WC run on AlScYN3 [Pmmm, orthorhombic] (remark: doubtful: it includes the strain energy of another functional's geometry) finished: enthalpy of mixing ΔH_mix from the Pmmm end members YSc2N3 and YAl2N3 = 17.17 meV per atom